Computed values

compound & space group & functional & shortest Te–X distance (X in the first shell) [Å] & longest center-to-vertex distance in the Te coordination polyhedron [Å] \\
\hline
HgCd$_{2}$MgTe$_{4}$ & Cm & PBEsol & 2.783 & 2.822 \\
Ga$_{8}$Te$_{3}$Se$_{3}$S$_{2}$ & Cm & PBE+D3(BJ) & 2.632 & 2.663 \\
W$_{2}$Nb$_{2}$Se$_{7}$Te & Cm & PBE+D3(BJ) & 2.726 & 2.774 \\
iridium ditelluride & C2/m & r²SCAN & 2.614 & 2.971 \\
In$_{2}$SbAsSeTe$_{5}$ & Pm & PBE+D3(BJ) & 2.781 & 3.098 \\
Hf$_{2}$S$_{2}$SeTe & Pm & PBE+D3(BJ) & 2.836 & 2.944 \\
VNiTe$_{4}$ & P2$_{1}$/m & PBEsol & 2.535 & 2.714 \\
Zn2SeTe & Pm & r²SCAN & 2.612 & 2.654 \\
Cd2SeTe & Cm & PBEsol & 2.777 & 2.817 \\
MoTiSe$_{2}$Te$_{2}$ & Pm & PBE+D3(BJ) & 2.731 & 2.774 \\
Sn$_{3}$Sb$_{2}$Te$_{6}$ & C2/m & PBEsol & 2.989 & 3.174 \\
MoTe2 & P21/m & PBE+D3(BJ) & 2.700 & 2.804 \\